Relaxed structures from a DFT study of Ba on Al's site in InAl7N8 (Cm)

They can include metastable forms and reference structures, such as a clean host or a free molecule. Learned potentials proposed many of the starting structures, and made any amorphous part.

A periodic cell (Al27BaIn4N32, charge +1), relaxed in r2SCAN with forces of up to 0.30 eV/Å left:
64
Lattice="-5.0701 6.3149 5.4776 5.0701 6.3149 -5.4776 -5.1002 6.3149 -5.4806" pbc="T T T"
Al -0.059 11.008 -8.176
N -0.764 9.435 -7.461
Al -2.634 9.461 -7.33
Al -2.532 12.594 -7.274
Al -2.781 15.839 -7.267
N -0.688 12.402 -7.153
N -2.984 6.335 -5.467
N 2.047 9.52 -5.501
In -0.03 9.557 -5.533
N -3.188 9.436 -5.44
In -5.083 12.641 -5.442
N -3.005 12.617 -5.432
Al -0.064 12.589 -5.418
Al -5.105 15.798 -5.381
N -3.197 15.793 -5.397
Al -2.362 7.883 -4.623
Al 2.367 7.899 -4.576
N -0.518 7.804 -4.515
N -5.757 10.912 -4.458
Al -2.578 11.038 -4.507
Al -2.553 14.203 -4.522
N -5.781 14.324 -4.465
N -5.762 17.28 -4.457
N -0.716 11.145 -4.411
Al 0.011 4.747 -2.759
Ba -4.818 8.098 -2.84
N -3.195 4.736 -2.715
N 1.889 4.732 -2.726
N -2.54 7.881 -2.701
Al -0.016 7.871 -2.709
N 1.921 7.882 -2.704
N -3.218 10.987 -2.685
Al -0.01 11.101 -2.724
Al -5.141 11.157 -2.714
Al -5.109 14.239 -2.734
N -3.199 14.223 -2.717
N -0.75 12.639 -1.985
N -0.606 3.179 -1.897
N -0.614 6.268 -1.925
Al -2.524 3.158 -1.844
Al -2.47 6.216 -1.77
Al -2.325 9.547 -1.76
N -0.452 9.516 -1.766
N -6.03 9.808 -1.809
Al -7.608 12.647 -1.842
Al -2.628 12.634 -1.83
N -5.692 12.697 -1.82
Al -0.054 3.217 -0.097
In -0.002 12.611 -0.053
N -3.151 6.315 0.019
In -5.09 9.499 0.029
N -2.971 9.47 -0.006
Al -5.088 12.615 -0.003
N -3.182 12.592 0.002
N -0.884 1.726 0.647
Al -2.553 4.736 0.96
N -5.744 7.784 0.986
Al -2.552 7.89 0.953
Al -7.629 11.06 0.961
Al -2.54 11.056 0.962
N -5.755 11.196 1.004
N -3.214 4.806 2.744
Al -5.108 7.88 2.728
N -3.203 7.879 2.755

A periodic cell (Al27BaIn4N32, charge +3), relaxed in r2SCAN with forces of up to 0.57 eV/Å left:
64
Lattice="-5.0701 6.3149 5.4776 5.0701 6.3149 -5.4776 -5.1002 6.3149 -5.4806" pbc="T T T"
N -1.359 13.22 -9.306
Al -0.003 10.958 -8.355
N -1.162 12.579 -8.192
Al -2.571 9.477 -7.353
N -0.709 9.55 -7.432
Al -2.866 12.656 -7.327
Al -2.76 15.856 -7.248
N -3.114 9.468 -5.454
In 0.088 9.561 -5.527
N -2.925 12.619 -5.461
N -2.996 6.361 -5.443
N 2.21 9.383 -5.407
In -5.047 12.672 -5.375
Al -5.054 15.733 -5.441
N -3.167 15.787 -5.375
N -0.436 7.8 -4.56
Al -2.275 7.873 -4.607
N -5.759 17.135 -4.559
Al -2.508 11.073 -4.485
Al -2.527 14.22 -4.507
Al 2.084 7.775 -4.394
N -5.683 10.854 -4.441
N -0.65 11.148 -4.418
N -5.758 14.327 -4.434
Ba -4.727 8.434 -3.151
Al -0.027 4.75 -2.808
N 1.836 4.689 -2.741
N -3.202 4.765 -2.678
N -2.446 7.941 -2.708
Al -0.272 7.914 -2.668
N -3.2 11.03 -2.696
Al 0.008 11.094 -2.669
N -3.181 14.243 -2.701
Al -5.085 14.29 -2.706
N 1.652 7.952 -2.587
Al -5.139 11.213 -2.65
N -0.727 12.683 -1.951
N -0.602 3.18 -1.87
N -0.596 6.205 -1.855
Al -2.506 3.143 -1.797
Al -2.455 6.278 -1.792
N -6.024 9.839 -1.818
Al -2.615 12.65 -1.82
Al -7.598 12.662 -1.831
N -5.693 12.763 -1.817
Al -2.336 9.566 -1.741
N -0.493 9.583 -1.741
Al 0.191 3.557 -0.291
N -3.108 6.287 0.033
N -2.996 9.431 -0.008
In -5.098 9.495 -0.024
N -3.194 12.538 -0.002
Al -5.103 12.587 -0.022
In -0.001 12.55 -0.029
Al -4.906 6.321 0.464
Al -2.544 10.985 0.935
Al -2.473 4.661 1
N -5.717 7.813 1.04
Al -2.514 7.914 0.966
Al -7.623 11.06 0.963
N -5.778 11.192 0.999
N -3.199 4.834 2.737
Al -5.064 7.918 2.792
N -3.168 7.898 2.763

A periodic cell (Al27BaIn4N32, charge +3, atomic moments summing to 1.4 μB), relaxed in r2SCAN with forces of up to 0.20 eV/Å left:
64
Lattice="-5.0701 6.3149 5.4776 5.0701 6.3149 -5.4776 -5.1002 6.3149 -5.4806" pbc="T T T"
N -1.294 13.164 -9.256
Al -0.018 10.96 -8.345
N -0.996 12.6 -8.038
Al -2.578 9.483 -7.362
N -0.712 9.53 -7.428
Al -2.764 12.641 -7.344
Al -2.823 15.855 -7.247
N -3.002 6.35 -5.455
N -3.136 9.462 -5.457
In 0.099 9.537 -5.52
N -2.929 12.612 -5.476
Al -5.065 15.722 -5.451
N 2.234 9.365 -5.401
In -5.043 12.67 -5.426
N -3.171 15.78 -5.385
N -0.471 7.807 -4.553
Al -2.317 7.875 -4.612
N -5.746 17.123 -4.567
Al -2.513 11.065 -4.504
Al -2.535 14.208 -4.52
N -5.759 14.304 -4.451
Al 2.164 7.734 -4.403
N -5.689 10.878 -4.438
N -0.651 11.146 -4.431
Ba -4.807 8.473 -2.994
N 1.846 4.704 -2.75
Al -0.019 4.761 -2.799
N -3.206 4.733 -2.676
N -2.51 7.916 -2.729
Al -0.23 7.897 -2.691
N -3.193 11.026 -2.702
Al 0 11.105 -2.677
Al -5.103 11.278 -2.68
N -3.183 14.232 -2.715
Al -5.088 14.291 -2.719
N 1.704 7.94 -2.6
N -0.6 3.18 -1.881
N -0.619 6.223 -1.879
N -0.724 12.68 -1.94
Al -2.501 3.132 -1.809
Al -2.48 6.261 -1.809
Al -2.325 9.557 -1.758
N -0.48 9.557 -1.771
Al -7.615 12.675 -1.834
Al -2.61 12.653 -1.818
N -5.71 12.771 -1.817
N -6.058 9.964 -1.731
Al 0.162 3.533 -0.276
N -3.121 6.28 0.021
N -2.989 9.434 -0.023
N -3.212 12.532 -0.025
Al -5.107 12.609 -0.018
In -0.01 12.561 -0.001
In -5.077 9.528 0.064
Al -4.945 6.318 0.378
Al -2.516 11.017 0.933
Al -2.485 4.67 0.995
N -5.722 7.808 1.021
Al -2.518 7.906 0.957
Al -7.65 11.059 0.968
N -5.797 11.217 1.004
N -3.2 4.829 2.742
Al -5.07 7.908 2.779
N -3.178 7.904 2.751

A periodic cell (Al27BaIn4N32, atomic moments summing to 0.7 μB), relaxed in r2SCAN with forces of up to 0.25 eV/Å left:
64
Lattice="-5.0701 6.3149 5.4776 5.0701 6.3149 -5.4776 -5.1002 6.3149 -5.4806" pbc="T T T"
Al -0.052 10.99 -8.174
N -0.76 9.423 -7.47
Al -2.628 9.46 -7.332
Al -2.55 12.573 -7.263
Al -2.763 15.856 -7.259
N -0.717 12.319 -7.107
N -2.968 6.336 -5.475
N -3.178 9.448 -5.453
In -0.037 9.548 -5.539
N 2.041 9.531 -5.508
In -5.091 12.632 -5.431
N -3.012 12.621 -5.422
Al -0.06 12.567 -5.403
Al -5.108 15.801 -5.386
N -3.203 15.796 -5.388
Al -2.378 7.891 -4.587
Al 2.393 7.901 -4.601
N -0.521 7.805 -4.522
N -5.757 10.902 -4.452
Al -2.575 11.037 -4.505
Al -2.55 14.207 -4.525
N -5.777 14.326 -4.465
N -5.755 17.287 -4.454
N -0.717 11.128 -4.403
Al 0.013 4.757 -2.754
Ba -4.969 8.022 -2.788
N -3.189 4.748 -2.715
N 1.89 4.725 -2.735
N -2.573 7.907 -2.709
Al -0.041 7.876 -2.712
N 1.941 7.884 -2.707
N -3.215 10.998 -2.69
Al -5.135 11.149 -2.702
Al -0.012 11.092 -2.722
Al -5.096 14.239 -2.738
N -3.187 14.228 -2.718
N -0.744 12.632 -2
N -0.599 3.188 -1.91
N -0.599 6.268 -1.913
Al -2.513 3.169 -1.842
Al -2.463 6.263 -1.796
Al -2.345 9.524 -1.783
N -0.456 9.521 -1.759
Al -7.591 12.646 -1.846
Al -2.617 12.631 -1.831
N -5.679 12.713 -1.831
N -6.036 9.886 -1.743
Al -0.045 3.201 -0.097
N -3.147 6.319 0.015
In -5.078 9.516 0.048
N -2.96 9.475 -0.004
Al -5.093 12.623 -0.006
N -3.185 12.587 -0.005
N -0.877 1.712 0.558
Al -2.549 7.893 0.949
Al -2.55 4.734 0.956
N -5.739 7.781 0.979
Al -7.618 11.067 0.96
Al -2.531 11.061 0.955
N -5.752 11.212 1.022
N -3.217 4.812 2.736
Al -5.109 7.88 2.729
N -3.202 7.878 2.75
In -5.052 6.294 5.41

A periodic cell (Al27BaIn4N32, charge +2, atomic moments summing to 0.7 μB), relaxed in r2SCAN with forces of up to 0.10 eV/Å left:
64
Lattice="-5.0701 6.3149 5.4776 5.0701 6.3149 -5.4776 -5.1002 6.3149 -5.4806" pbc="T T T"
Al -0.046 10.972 -8.174
N -0.761 9.415 -7.46
Al -2.63 9.457 -7.344
Al -2.537 12.55 -7.254
Al -2.803 15.865 -7.245
N -0.686 12.338 -7.131
N -2.963 6.334 -5.478
Al -0.028 6.311 -5.472
N -3.169 9.455 -5.458
In -0.025 9.542 -5.538
N 2.069 9.504 -5.502
In -5.097 12.643 -5.448
N -3.013 12.617 -5.434
Al -0.046 12.565 -5.398
Al -5.113 15.788 -5.38
N -3.2 15.798 -5.394
Al -2.394 7.899 -4.634
Al 2.358 7.888 -4.594
N -0.539 7.808 -4.486
N -5.746 10.9 -4.452
Al -2.561 11.042 -4.513
Al -2.556 14.201 -4.524
N -5.777 14.319 -4.461
N -0.704 11.129 -4.414
N -5.759 17.28 -4.45
Al -0.006 4.772 -2.751
Ba -5.081 8.056 -2.773
N -3.193 4.726 -2.713
N 1.875 4.735 -2.73
N -2.659 7.892 -2.72
Al 0.024 7.888 -2.711
N 1.995 7.887 -2.702
N -3.199 11.001 -2.695
Al -0.013 11.089 -2.732
Al -5.087 11.192 -2.736
Al -5.096 14.235 -2.737
N -3.19 14.22 -2.72
N -0.745 12.63 -1.998
Al -2.516 3.152 -1.851
N -0.601 3.187 -1.896
N -0.645 6.32 -1.942
Al -7.597 12.657 -1.853
Al -2.512 6.216 -1.771
N -0.462 9.497 -1.773
Al -2.347 9.555 -1.774
Al -2.616 12.637 -1.832
N -5.683 12.697 -1.818
N -6.018 9.949 -1.705
Al 0.004 3.249 -0.113
In 0.044 12.555 -0.089
N -3.148 6.304 0.024
N -2.95 9.471 -0.009
N -3.183 12.594 0.003
In -5.044 9.517 0.116
N -0.858 1.709 0.516
Al -2.539 4.728 0.962
N -5.744 7.775 0.973
Al -2.544 7.885 0.952
Al -7.628 11.066 0.968
Al -2.533 11.059 0.962
N -5.764 11.218 1.022
N -3.207 4.802 2.746
Al -5.106 7.876 2.728
N -3.204 7.877 2.745

A periodic cell (Al27BaIn4N32, charge +2, atomic moments summing to 2.1 μB), relaxed in r2SCAN with forces of up to 0.12 eV/Å left:
64
Lattice="-5.0701 6.3149 5.4776 5.0701 6.3149 -5.4776 -5.1002 6.3149 -5.4806" pbc="T T T"
Al -0.046 10.958 -8.175
N -0.76 9.406 -7.459
Al -2.629 9.457 -7.344
Al -2.551 12.539 -7.251
Al -2.791 15.868 -7.247
N -0.702 12.305 -7.115
N -2.961 6.337 -5.479
Al -0.028 6.314 -5.473
N -3.167 9.461 -5.46
In -0.026 9.543 -5.538
N 2.069 9.505 -5.5
In -5.1 12.646 -5.448
N -3.016 12.62 -5.433
Al -0.047 12.559 -5.389
Al -5.112 15.79 -5.383
N -3.197 15.802 -5.397
Al -2.398 7.905 -4.634
Al 2.362 7.889 -4.594
N -0.541 7.81 -4.484
N -5.748 10.905 -4.456
Al -2.56 11.045 -4.513
Al -2.556 14.205 -4.526
N -5.776 14.323 -4.462
N -0.703 11.126 -4.409
N -5.758 17.284 -4.449
Al -0.009 4.77 -2.752
N -3.195 4.73 -2.713
N 1.871 4.731 -2.732
N -2.668 7.902 -2.724
Al 0.026 7.891 -2.711
N 2.001 7.883 -2.7
Ba -5.105 8.008 -2.748
N -3.197 11.006 -2.697
Al -0.011 11.088 -2.729
Al -5.085 11.185 -2.739
Al -5.093 14.231 -2.739
N -3.188 14.223 -2.721
N -0.743 12.632 -1.999
N -0.602 3.188 -1.893
N -0.645 6.324 -1.944
Al -7.593 12.659 -1.855
Al -2.516 3.154 -1.849
Al -2.51 6.22 -1.773
N -0.464 9.498 -1.773
Al -2.352 9.559 -1.777
Al -2.615 12.639 -1.835
N -5.68 12.695 -1.821
N -6.005 9.939 -1.717
Al 0.008 3.252 -0.107
In 0.047 12.559 -0.092
N -3.15 6.309 0.021
N -2.949 9.475 -0.01
N -3.181 12.597 0.001
In -5.044 9.523 0.112
N -0.85 1.713 0.522
Al -2.539 4.729 0.961
N -5.743 7.777 0.968
Al -2.543 7.89 0.952
Al -7.628 11.069 0.966
Al -2.533 11.062 0.96
N -5.765 11.22 1.022
N -3.204 4.803 2.746
Al -5.106 7.879 2.726
N -3.205 7.879 2.744

A periodic cell (Al55BaIn8N64, charge -1), relaxed in r2SCAN with forces of up to 0.14 eV/Å left:
128
Lattice="-10.1702 -6.3149 -0.003 10.1702 -6.3149 0.003 0.0301 -6.3149 10.9582" pbc="T T T"
In -5.04 -9.493 -0.001
Al -0.028 -9.481 0.038
N 1.916 -9.479 0.013
In -10.142 -6.315 0.008
N -8.026 -6.315 0.002
Al -5.072 -6.315 0.02
N -3.133 -6.315 0.018
Al 5.041 -6.315 0.041
N 7.01 -6.315 0.034
N 1.917 -3.151 0.013
In -5.04 -3.137 -0.001
Al -0.027 -3.148 0.039
Al -2.55 -10.98 0.9
Al 2.607 -11.037 0.926
Al 7.621 -7.965 0.903
Al -7.563 -7.908 0.924
Al 2.507 -7.893 0.938
Al 2.507 -4.738 0.938
N -0.656 -10.952 1.042
N -0.659 -8.014 1.024
Al -2.547 -7.889 0.959
N -5.696 -7.785 0.987
N 4.36 -7.781 0.975
N -5.696 -4.844 0.986
N 4.36 -4.849 0.975
Al -2.546 -4.741 0.959
N -0.659 -4.615 1.024
N -0.656 -1.678 1.043
N -3.357 -10.689 2.52
N 6.814 -8.255 2.524
Al 0.154 -10.984 2.734
N 2.02 -10.946 2.703
Al -10.016 -7.961 2.731
N -8.15 -7.999 2.7
Al 5.025 -7.947 2.706
Al 5.025 -4.683 2.705
Al 5.051 -11.086 2.764
Al -5.119 -7.859 2.761
Al -0.006 -7.91 2.764
N 1.91 -7.9 2.769
N -3.187 -7.803 2.764
N -3.188 -4.827 2.764
Al -0.006 -4.719 2.765
N 1.91 -4.731 2.769
N -0.709 -9.495 3.512
N -5.868 -6.315 3.51
N 4.43 -6.315 3.495
N -0.709 -3.135 3.513
Ba -2.372 -12.629 3.62
Al 7.542 -9.554 3.605
Al -2.628 -9.391 3.603
Al 2.515 -6.315 3.645
N 0.138 -12.63 3.694
Al 2.317 -12.63 3.654
Al -7.555 -9.49 3.665
N -5.676 -9.454 3.694
Al 2.615 -9.455 3.668
N 4.494 -9.49 3.697
Al -2.494 -6.315 3.667
N -0.569 -6.315 3.674
In -5.102 -6.315 5.443
N -8.05 -9.465 5.491
Al -5.076 -9.482 5.516
N -3.119 -9.481 5.497
In 0.008 -9.48 5.474
N 2.12 -9.48 5.493
Al 5.094 -9.463 5.519
N 7.051 -9.464 5.5
In 10.178 -9.465 5.478
N -2.967 -6.315 5.491
Al 0.002 -6.315 5.515
N 1.956 -6.315 5.502
In 5.059 -6.314 5.499
Al 0.175 -12.63 5.589
N 2.078 -12.63 5.614
N -3.1 -12.63 5.903
Al 7.644 -11.058 6.433
Al -7.612 -11.04 6.437
Al -2.525 -7.886 6.43
Al 2.558 -7.905 6.439
Al -2.526 -14.22 6.524
Al 2.619 -14.229 6.465
N -0.627 -14.082 6.489
N -0.627 -11.178 6.49
Al -2.526 -11.04 6.525
Al 2.618 -11.031 6.465
N -5.751 -10.918 6.506
N 4.487 -10.927 6.506
N -5.683 -8.017 6.503
N 4.419 -8.026 6.508
N -0.64 -7.777 6.494
N -0.64 -4.853 6.495
Al 0.025 -14.193 8.236
N -8.243 -11.074 8.244
Al 0.025 -11.065 8.236
Al -5.068 -11.024 8.236
Al 5.11 -11.031 8.246
N 7.025 -11.04 8.247
Al -5.061 -7.913 8.243
N -3.145 -7.904 8.244
Al 0.017 -7.871 8.236
N 1.927 -7.871 8.246
Al 5.102 -7.92 8.238
Al 0.017 -4.759 8.236
N -3.16 -14.264 8.303
N 1.936 -14.198 8.255
N 1.936 -11.061 8.255
N -3.16 -10.994 8.303
N -0.691 -12.629 8.987
N -5.775 -9.469 9.009
N 4.395 -9.475 9.012
N -0.683 -6.315 9.014
Al -2.454 -15.794 9.119
N -0.537 -15.793 9.137
Al 2.511 -15.79 9.137
Al -7.543 -12.63 9.126
N -5.624 -12.629 9.132
Al -2.585 -12.63 9.124
Al 2.609 -12.63 9.136
N 4.532 -12.629 9.141
Al 7.597 -12.63 9.14
Al -2.454 -9.465 9.119
N -0.537 -9.466 9.137
Al 2.511 -9.47 9.137
N -2.906 -15.747 10.903
N -2.906 -9.512 10.903
In -0.001 -12.63 10.952
N 2.103 -12.63 10.953

A periodic cell (Al55BaIn8N64, atomic moments summing to 0.7 μB), relaxed in r2SCAN:
128
Lattice="-10.1702 -6.3149 -0.003 10.1702 -6.3149 0.003 0.0301 -6.3149 10.9582" pbc="T T T"
In -5.048 -9.494 0
Al -0.028 -9.485 0.04
N 1.914 -9.486 0.015
In -10.142 -6.315 0.004
N -8.031 -6.321 0.004
Al -5.079 -6.322 0.026
N -3.138 -6.325 0.024
Al 5.039 -6.319 0.034
N 7.009 -6.325 0.033
Al -0.02 -3.155 0.041
N 1.921 -3.153 0.022
Al 7.636 -7.968 0.844
Al -2.541 -10.999 0.918
Al 2.59 -11.046 0.933
Al -7.57 -7.906 0.931
Al 2.499 -7.898 0.93
Al -2.541 -4.755 0.949
Al 2.517 -4.741 0.941
N -0.654 -10.955 1.04
N -0.655 -8.016 1.025
Al -2.54 -7.898 0.961
N -5.703 -7.791 0.997
N 4.355 -7.789 0.963
N -5.71 -4.851 0.993
N 4.374 -4.856 0.985
N -0.659 -4.618 1.025
N -0.661 -1.682 1.042
N 6.783 -8.323 2.469
N -3.317 -10.772 2.571
Al 0.117 -10.999 2.746
N 1.996 -10.978 2.72
Al -10.033 -7.953 2.736
N -8.168 -7.976 2.72
Al 4.961 -7.965 2.695
Al 5.041 -4.693 2.711
Al -5.108 -7.87 2.762
Al 0 -7.913 2.764
N 1.92 -7.906 2.768
N -3.181 -7.831 2.768
Al -5.123 -4.785 2.757
N -3.192 -4.835 2.756
Al 0.001 -4.724 2.762
N 1.917 -4.729 2.772
N -0.699 -9.488 3.519
N -5.847 -6.326 3.518
N 4.446 -6.331 3.503
N -0.713 -3.137 3.514
Al 7.564 -9.606 3.627
Al -2.609 -9.422 3.617
Al 2.513 -6.318 3.647
Ba -2.457 -12.797 3.661
N 0.005 -12.628 3.708
Al 2.379 -12.631 3.661
Al -7.552 -9.487 3.666
N -5.667 -9.463 3.691
Al 2.598 -9.472 3.669
N 4.489 -9.505 3.69
Al -2.486 -6.335 3.666
N -0.563 -6.315 3.673
In 0.019 -15.777 5.477
N -8.043 -9.464 5.49
Al -5.073 -9.475 5.518
N -3.117 -9.476 5.506
In 0.017 -9.474 5.479
N 2.129 -9.48 5.496
Al 5.084 -9.467 5.519
N 7.047 -9.452 5.492
In -5.088 -6.315 5.455
N -2.96 -6.31 5.488
Al 0.007 -6.313 5.517
N 1.965 -6.314 5.503
In 5.038 -6.306 5.514
Al 0.158 -12.623 5.588
N 2.062 -12.629 5.593
N -3.091 -12.614 5.945
Al 7.651 -11.059 6.438
Al -7.614 -11.037 6.441
Al -2.518 -7.88 6.433
Al 2.558 -7.905 6.443
Al 2.614 -14.225 6.463
N -0.631 -14.081 6.492
N -0.625 -11.169 6.498
Al -2.509 -11 6.541
Al 2.612 -11.035 6.465
N -5.745 -10.913 6.509
N 4.484 -10.928 6.505
N -5.687 -8.015 6.502
N 4.43 -8.024 6.511
N -0.635 -7.774 6.496
N -0.637 -4.847 6.493
Al -2.512 -14.241 6.553
Al 0.025 -14.192 8.243
N -8.244 -11.074 8.244
Al 0.027 -11.066 8.245
Al -5.073 -11.024 8.244
Al 5.107 -11.032 8.247
N 7.023 -11.036 8.245
Al -5.063 -7.913 8.242
N -3.146 -7.905 8.243
Al 0.02 -7.87 8.239
N 1.93 -7.874 8.248
Al 0.016 -4.757 8.238
N -3.166 -14.262 8.31
N 1.933 -14.196 8.252
N 1.936 -11.064 8.255
N -3.165 -10.999 8.307
Al 5.095 -7.922 8.251
N -0.694 -12.629 8.991
N -5.781 -9.468 9.004
N 4.393 -9.478 9.014
N -0.685 -6.314 9.013
Al -2.456 -15.8 9.135
N -0.541 -15.792 9.14
Al 2.505 -15.79 9.136
Al -7.547 -12.631 9.13
N -5.627 -12.63 9.137
Al -2.584 -12.629 9.136
Al 2.609 -12.63 9.136
N 4.532 -12.63 9.14
Al 7.597 -12.628 9.134
Al -2.454 -9.465 9.117
N -0.538 -9.465 9.143
Al 2.509 -9.472 9.14
N -2.913 -15.764 10.923
In -5.028 -9.469 10.948
N -2.92 -9.528 10.901
In 0.005 -12.632 10.954
N 2.108 -12.63 10.955

A periodic cell (Al55BaIn8N64, charge +1), relaxed in r2SCAN with forces of up to 0.10 eV/Å left:
128
Lattice="-10.1702 -6.3149 -0.003 10.1702 -6.3149 0.003 0.0301 -6.3149 10.9582" pbc="T T T"
Al -0.033 -9.482 0.037
N 1.909 -9.49 0.018
In -10.151 -6.313 0
N -8.041 -6.322 0.005
Al -5.088 -6.325 0.029
N -3.145 -6.333 0.023
Al 5.036 -6.322 0.031
N 7.005 -6.33 0.033
Al -0.022 -3.155 0.042
In 5.111 -3.176 0.003
N 1.918 -3.149 0.032
Al 7.627 -7.974 0.811
Al 2.573 -11.053 0.935
Al -2.544 -11.009 0.928
Al -7.58 -7.899 0.933
Al 2.492 -7.898 0.924
Al -2.542 -4.767 0.94
Al 2.522 -4.739 0.945
N -0.658 -10.953 1.038
N -0.653 -8.014 1.024
Al -2.537 -7.904 0.96
N -5.714 -7.792 1.007
N 4.348 -7.794 0.954
N -5.725 -4.856 0.999
N 4.385 -4.859 0.995
N -0.664 -4.614 1.026
N -0.677 -1.679 1.046
N 6.753 -8.357 2.445
N -3.283 -10.834 2.615
Al 0.087 -10.974 2.743
N 1.971 -11.013 2.741
Al 4.918 -7.979 2.689
N -8.19 -7.939 2.746
N -3.193 -4.847 2.746
Al 5.055 -4.707 2.721
Al 0.122 -1.65 2.732
Al -5.088 -7.881 2.76
Al 0.001 -7.904 2.761
N 1.924 -7.912 2.767
N -3.172 -7.85 2.768
Al -5.116 -4.79 2.751
Al 0.001 -4.724 2.76
N 1.916 -4.72 2.773
N -0.695 -9.471 3.527
N -5.806 -6.333 3.525
N 4.442 -6.342 3.503
N -0.723 -3.134 3.516
Ba -2.466 -12.941 3.618
Al 7.562 -9.641 3.632
Al -2.602 -9.441 3.629
Al 2.507 -6.317 3.649
N -0.108 -12.6 3.735
Al 2.473 -12.628 3.668
Al -7.552 -9.485 3.671
N -5.664 -9.467 3.684
Al 2.584 -9.48 3.675
N 4.477 -9.52 3.685
Al -2.48 -6.349 3.664
N -0.561 -6.311 3.672
In 0.025 -15.779 5.48
N -8.04 -9.465 5.491
Al -5.07 -9.468 5.516
N -3.117 -9.465 5.509
In 0.023 -9.461 5.485
N 2.132 -9.476 5.501
Al 5.076 -9.47 5.516
N 7.042 -9.448 5.483
In -5.069 -6.314 5.472
N -2.951 -6.305 5.485
Al 0.008 -6.309 5.518
N 1.967 -6.313 5.503
In 5.057 -6.301 5.503
Al 0.143 -12.611 5.621
N 2.044 -12.627 5.566
N -3.045 -12.599 5.888
Al 7.654 -11.057 6.441
Al -7.611 -11.04 6.44
Al -2.515 -7.873 6.436
Al 2.562 -7.898 6.444
Al -2.506 -14.245 6.549
Al 2.607 -14.224 6.461
N -0.631 -14.082 6.493
N -0.625 -11.153 6.508
Al -2.503 -10.979 6.532
Al 2.605 -11.031 6.465
N -5.735 -10.916 6.501
N 4.475 -10.928 6.504
N -5.696 -8.011 6.499
N 4.443 -8.015 6.504
N -0.635 -7.767 6.499
N -0.637 -4.842 6.492
N 1.928 -14.192 8.249
N -8.246 -11.073 8.242
Al -5.078 -11.026 8.244
Al 5.102 -11.031 8.247
N 7.017 -11.032 8.243
Al -5.068 -7.911 8.241
N -3.151 -7.904 8.243
Al 0.019 -7.866 8.24
N 1.931 -7.873 8.248
Al 0.014 -4.756 8.238
N -3.17 -14.254 8.298
Al 0.021 -14.192 8.25
Al 0.024 -11.06 8.257
N 1.931 -11.063 8.254
N -3.169 -11.006 8.294
Al 5.09 -7.919 8.253
N -0.698 -12.627 8.993
N -5.788 -9.469 8.995
N 4.389 -9.476 9.013
N -0.69 -6.312 9.012
Al -2.462 -15.799 9.137
N -0.547 -15.791 9.14
Al 2.498 -15.79 9.133
Al -7.553 -12.629 9.13
N -5.632 -12.629 9.139
Al -2.586 -12.629 9.138
Al 2.608 -12.628 9.137
N 4.529 -12.628 9.14
Al 7.592 -12.625 9.129
Al -2.46 -9.465 9.108
N -0.544 -9.459 9.149
Al 2.505 -9.47 9.142
N -2.922 -15.772 10.931
In -5.048 -9.479 10.94
N -2.936 -9.542 10.895
In 0.007 -12.629 10.954
N 2.11 -12.625 10.956
